{"compound": "Ba6AsP3", "space_group": "R3", "system": "holes", "method": "HSE06 + SOC", "thermopower S with 1e+18 carriers/cm³ at 900 K [uV/K]": 792, "thermopower S with 1e+19 carriers/cm³ at 900 K [uV/K]": 605, "thermopower S with 1e+20 carriers/cm³ at 900 K [uV/K]": 407, "thermopower S with 1e+21 carriers/cm³ at 900 K [uV/K]": 211}
{"compound": "ordered CdSe0.5S0.5", "space_group": "P-4m2, tetragonal", "method": "r2SCAN+rVV10", "percentage change in lattice constant a for a volume change of 1%": 0.33, "percentage change in lattice constant c for a volume change of 1%": 0.33}